First-principles data

Q: What does r²SCAN give for Pb₂Ge₈Se₃STe₆ (space group Cm)?
A: The mean interatomic distance between sulfur and its 3 nearest neighbouring atoms is 2.519 Å and the mean interatomic distance between selenium and its 3 nearest neighbouring atoms is 2.721 Å.

Q: What does r2SCAN+rVV10 give for MnTi₂S₆ (space group C2/m)?
A: The mean interatomic distance between sulfur and its 3 nearest neighbouring atoms is 2.394 Å.

Task: estimate the HSE result for Ga₂Se₂S₃ (space group Cm).
Answer: mean interatomic distance between sulfur and its 3 nearest neighbouring atoms 2.391 Å

Task: estimate the HSE06+D3 result for In₈Se₅S₃ (space group Cm).
Answer: mean interatomic distance between sulfur and its 3 nearest neighbouring atoms 2.531 Å and mean interatomic distance between selenium and its 3 nearest neighbouring atoms 2.633 Å